## amorphous InGaZnO4 generated with a cooling rate of 270 K/ps, Zn atom (bonded to 3 O; to 4 O without the defect; 2.34 Å from the defect) at an O vacancy holding two H (charge 0; as two H on metals; the missing O was bonded to 2 In, 1 Ga and 1 Zn; nearest metals Ga at 1.8 Å, In at 2.2 Å, In at 2.3 Å, Zn at 2.3 Å and In at 3.6 Å)
r²SCAN results
remark: such values missed their lab check; a learned potential made the glass
⁶⁷Zn quadrupolar coupling constant C_Q: 47.1 MHz
asymmetry parameter η of the electric field gradient tensor: 0.14

## amorphous In-Ga-Zn-O (In:Ga:Zn = 1:3:6), Zn atom (bonded to 4 O at 1.93 to 2.07 Å), defect-free, quenched sample 4
LAK on r²SCAN geometries results
remark: such values missed their lab check; a learned potential made the glass
⁶⁷Zn quadrupolar coupling constant C_Q: 16.2 MHz